HfO2 [Pca21], C on O's site, charge +1, at a 4-fold site of O, C1 symmetry / RPBE at r²SCAN's lattice / C-O bond distance at the defect site: 1.463 Å